Formula & Symmetry & Case & Method & ΔEf [eV per atom] \\
\hline
AcHO & F-43m & - & r2SCAN+D4 & -2.38 \\
V3Ni4P4 & Pm & - & r²SCAN & -0.77 \\
Ge(NH₃)F₂ & Cm & - & HSE06+D3 & -1.17 \\
NdGd(BO3)2 & P21/m & - & r²SCAN & -3.28 \\
TaSeS & P6₃/mmc & - & r²SCAN & -1.05 \\
Hg2TaOF5 & P1 & - & r2SCAN+D4 & -2.55 \\
Ag3TeI & Pmmn & - & r2SCAN+rVV10 & -0.07 \\
TiMoB4 & P6/mmm & - & GGA-PBEsol & -0.75 \\
MgBe₂As₂ & P3̄m1 & - & HSE & -0.43 \\
TbMnN₂ & P4/mmm & - & r²SCAN & -1.18 \\
CaIrGe₃ & I4mm & - & r²SCAN & -0.54 \\
NaGa₂ & Imma & - & GGA-PBEsol & -0.15 \\
SnGe₂O₅ & P1̄ & - & r²SCAN & -1.61 \\
scheelite holmium chromate & - & - & r²SCAN & -2.85 \\
indium monofluoride & Cmcm & - & r2SCAN+rVV10 & -1.78 \\
chromium diphosphide & Pnnm & - & r2SCAN+rVV10 & -0.43 \\
BaAgCoF6 & R3 & no spin & r2SCAN+U & -2.64 \\
BaCaNb4O8 & Pma2 & - & r²SCAN & -2.88 \\
BaCa₂P₂ & P3̄m1 & - & r²SCAN & -1.36 \\
LiSr₂CuP₂ & Pmmn & - & r²SCAN & -1.04 \\
In2SiS3 & P-1 & - & r2SCAN+rVV10 & -0.57 \\
Tl₂HgHfSe₄ & C2/c & - & r²SCAN & -0.80 \\
Ba3Hg2 & P4/mbm & - & r²SCAN & -0.45 \\
Bi₄SI₂ & C2/m & - & r2SCAN+D4 & -0.23 \\
NbNi₂Rh & Pmmn & - & r²SCAN & -0.38 \\
BiCd₂As₃Cl₄ & Pm & - & r2SCAN+D4 & -0.82 \\
SrPtC₃ & P6/mmm & - & r²SCAN & -0.38 \\
Cs₂MoO₂S₂ & C2/c & - & r2SCAN+rVV10 & -1.76 \\
Sr₈Al₁₂O₂₁Te₂ & P1 & - & r²SCAN & -3.00 \\
calcium metatantalate & P3̄ & - & r²SCAN & -3.24 \\
K₂MgZnP₂ & Pmmn & - & HSE & -0.55 \\
Tl₂InBr₂Cl & P3̄m1 & - & r2SCAN+rVV10 & -0.95 \\